Calculated properties

We ran HSE06 on Ni2PbGa2 (P63/mmc) and found that its volume is 16.5 Å³/atom.
We ran SOGGA on Ba4CuAgIn2O8 (I4/mmm) and found that its density of states within about 0.4 eV of the Fermi level is 0.340 states/eV per atom.